Computed values

When Mn on Si's site in 4H-SiC [P63mc] (on the hexagonal site of Si, net spin 2 μB at charge +1 and 3 μB at charge 0) is calculated with r2SCAN + one-dimensional multiphonon theory with HSE06 coupling (remark: from an extrapolated curve; other routes probably dominate; such values missed their lab check badly, and real capture can be far faster), the direct multiphonon-emission cross section for conduction-band electron capture at 300 K, q = +1 is 8.2e-20 cm².

When a substitutional phosphorus impurity at the oxygen site (P_O) in monoclinic InGaZnO4 [P2/m, No. 10] (ordered cation arrangement, O site bonded to 2 Ga and 2 Zn at 2.03 Å on average, net magnetization 1 μB (q = +2), 0 μB (q = +1)) is calculated with DD-r2SCAN + one-dimensional multiphonon theory with HSE06 coupling (remark: one charge is never the lowest (negative U); other routes probably dominate; such values missed their lab check badly, and real capture can be far faster), the direct multiphonon-emission cross section for conduction-band electron capture at 300 K, q = +2 is 1.8e-18 cm².

When Hg on Zr's site in monoclinic ZrO2 [P21/c] (net spin 1 μB at charge -1 and 0 μB at charge -2) is calculated with r2SCAN + one-dimensional multiphonon theory with HSE06 coupling (remark: one charge is never the lowest (negative U); the host also self-traps holes; from an extrapolated curve; other routes probably dominate; near or past the s-wave limit, so it only shows fast capture; depends on where the coupling is taken; such values missed their lab check badly, and real capture can be far faster), the hole capture cross section by direct multiphonon emission at 300 K for the defect in charge state -2 is 5.8e-14 cm².

When a substitutional rhodium impurity at the hafnium site (Rh_Hf) in monoclinic HfO2 [P2_1/c, No. 14] (spin state with total moment 1 μB for defect charge -2 and 0 μB for defect charge -3, metastable form of the defect at charge -2) is calculated with DD-r2SCAN + one-dimensional multiphonon theory with HSE06 coupling (remark: depends on where the coupling is taken; such values missed their lab check badly, and real capture can be far faster), the direct multiphonon-emission cross section for conduction-band electron capture at 300 K, q = -2 is 4.2e-24 cm².

We ran DD-r2SCAN + one-dimensional multiphonon theory with HSE06 coupling on iridium at an interstitial site (Ir_i) in beta-Si3N4 [P6_3/m, No. 176] (total magnetic moment 1 μB for q = +2 and 2 μB for q = +1) (remark: the carrier changes its orbital on the way; from an extrapolated curve; other routes probably dominate; depends on where the coupling is taken; such values missed their lab check badly, and real capture can be far faster) and found that its hole capture cross section by direct multiphonon emission at 300 K for the defect in charge state +1 is 1.8e-22 cm².

We ran r2SCAN + one-dimensional multiphonon theory with HSE06 coupling on substitutional manganese (Mn_Si) in diamond cubic Si [Fd-3m, No. 227] (total magnetic moment 2 μB for q = +1 and 3 μB for q = 0) (remark: may be a broken-symmetry spin state; from an extrapolated curve; such values missed their lab check badly, and real capture can be far faster) and found that its hole capture cross section by direct multiphonon emission at 300 K for the defect in charge state 0 is 1.2e-14 cm².

When a substitutional zinc impurity at the gallium site paired with a substitutional oxygen impurity at the phosphorus site (Zn_Ga–O_P) in 3C-GaP (total magnetic moment 1 μB for q = -1 and 0 μB for q = -2) is calculated with HISS + one-dimensional multiphonon theory with HSE06 coupling (remark: one charge is never the lowest (negative U); the pair isn't bound at some charges; one vibration describes it poorly; depends on where the coupling is taken; such values missed their lab check badly, and real capture can be far faster), the direct multiphonon-emission cross section for conduction-band electron capture at 300 K, q = -1 is 4.4e-17 cm².

When a substitutional cadmium impurity at the silicon site (Cd_Si) in quartz (SiO2) [P3_221, No. 154] (total magnetic moment 1 μB for q = +1 and 0 μB for q = 0) is calculated with HSE06 + one-dimensional multiphonon theory (remark: it has rearranged away from the named sites; the same atoms are lower as another defect; other routes probably dominate; such values missed their lab check badly, and real capture can be far faster), the hole capture cross section by direct multiphonon emission at 300 K for the defect in charge state 0 is 9.8e-16 cm², the hole capture cross section by direct multiphonon emission at 150 K for the defect in charge state 0 is 1.3e-15 cm², the hole capture cross section by direct multiphonon emission at 450 K for the defect in charge state 0 is 8.3e-16 cm², the direct multiphonon hole capture coefficient at 300 K for the defect in charge state 0 is 5.6e-09 cm³/s and the thermal activation energy of σp near 300 K, hole capture by the defect in charge state 0 is -0.01 eV.